Calculated properties

Compound  Symmetry  System  Method  Result  expt.
MgRh6BeP3  P-6m2  -  r²SCAN  calculated band gap 0.00 eV  -
W2Mo3Se2S8  P3m1  -  r2SCAN+D4  density 6.34 g/cm³; energy above competing phases 22 meV/atom  -
ZnAl  P-6m2, #187  wavelength: 633, thickness: 10  PBEsol, from the optical spectrum  plasma energy of the free electrons 9.86 eV  -
AuI  P-6m2  -  r²SCAN  net moment 0.00 μB/atom  -
InGa2Se3  Cm  -  r2SCAN+rVV10  density-of-states mass of the electrons 0.13 mₑ; electron mass in the lightest direction 0.14 mₑ; electron mass in the heaviest direction 0.14 mₑ; electrons' distance to the next band at their edge 0.84 eV; density-of-states mass of the holes 0.71 mₑ; hole mass in the lightest direction 0.14 mₑ  -
rocksalt hafnium nitride  Fm-3m, #225  -  time-dependent LDA  main peak of electron energy loss by TDDFT 22.8 eV  -
LiMoAlSi  F-43m, #216  -  r²SCAN  net moment 0.00 μB/atom  -
ZrNi3B2  P6/mmm, #191  -  r²SCAN  energy of formation -0.47 eV/atom  -
Rb2Be2Si2O7  Pnn2, #34  -  r²SCAN  density 3.11 g/cm³; energy above competing phases -1 meV/atom; cohesive energy 5.76 eV/atom  density 3.2 g/cm³ (single crystal)
claudetite II (arsenic trioxide)  -  -  HSE06+D3  energy of formation -1.19 eV/atom  formation enthalpy -313 kcal/mol for As4O6 (monoclinic, 298 K)
Sn4As3  R-3m, #166  -  PBEsol  phonon-limited resistivity at 300 K along the best direction 13.97 μΩ cm; ratio of the highest to the lowest resistivity by direction 2.27; phonon-limited resistivity at 77 K by Ziman's formula 3.22 μΩ cm; rise of the phonon-limited resistivity with temperature at 300 K 0.35 % per K; Drude lifetime of the electrons at 300 K 9.5 fs; plasma energy in PBEsol 5.48 eV  -
Nb2V3Ga  P63/mmc, #194  -  r2SCAN, from the Fermi surface  mean plasma frequency 3.52 eV  -
Y4CuS3  I4/mmm, #139  -  r²SCAN  calculated band gap 0.00 eV  -
BaYAgTe3  Cmcm, #63  -  r2SCAN+rVV10  calculated Kane energy of the transition across the least direct gap 0.02 eV  -
CsCl-type YTl  Pm-3m  -  linear response in PBEsol  electron-phonon coupling λ 0.30  -
ordered K2Hf0.5Ti0.5O3  Cm, #8  -  r2SCANh  net moment 0.00 μB/atom  -
aluminum oxyhydroxide  Pmn21, #31  -  r2SCAN, for one domain at 0 K  size of the longitudinal piezoelectric coefficient d along c 5.3 pC/N  -
CdGaAlTe4  I-4, #82  -  HSE06  volume 32.9 Å³/atom  -
FrH  Pm-3m  -  r2SCAN+rVV10  volume 29.3 Å³/atom  -
PdSe2Br6  P-1, #2  -  r2SCAN+rVV10  density 4.55 g/cm³; energy above competing phases 8 meV/atom; cohesive energy 2.31 eV/atom  -
AgHgNO3  Imm2, #44  -  HSE06+D3  energy of formation -0.06 eV/atom  -
Rb2AgYF6  I4/m, #87  -  r²SCAN  energy of formation -3.19 eV/atom  -
scheelite-type HfSiO4  I41/a  -  DD-r2SCANH with spin-orbit coupling  excess of the least direct gap over the band gap by DD-r2SCANH 0.15 eV  -
ordered LiI0.5Br0.5  Pna21, #33  -  r2SCAN+rVV10  largest coupling of a longitudinal thickness vibration 5.3 %; largest longitudinal piezoelectric strain coefficient 17.0 pC/N; largest longitudinal piezoelectric stress coefficient 0.27 C/m²; largest transverse coefficient e31,f of a clamped film 0.27 C/m²; largest longitudinal piezoelectric voltage coefficient 333.0 mV m/N; largest harvesting figure e31,f²/ε 1.5 GPa  -
BiGeSbO6  P312, #149  -  r²SCAN  electronic permittivity by r2SCAN 4.63  -
ScHfC2  R-3m, #166  -  r²SCAN  calculated band gap 0.00 eV  -
CaGeN2  Pna21, #33  -  PBEsol  hole mass in the heaviest direction 7.95 mₑ; density-of-states mass of the holes 7.44 mₑ; holes' distance to the next band at their edge 0.02 eV; holes' least distance to the next band, among the states near their edge 0.00 eV  -
Cs2K2ZnP2  R-3m  -  HSE06  calculated band gap 1.70 eV  -
LuOs3B  Pm-3m, #221  -  r²SCAN  volume 14.4 Å³/atom  -
BaAl2Si2O8  P-3  -  r²SCAN  net moment 0.00 μB/atom  -
SnGe2Te3  P3m1, #156  -  HSE06  calculated band gap 0.70 eV  -
CsSn2Br5  I4/mcm, #140  -  r²SCAN  density 4.44 g/cm³; energy above competing phases -16 meV/atom; cohesive energy 2.91 eV/atom  -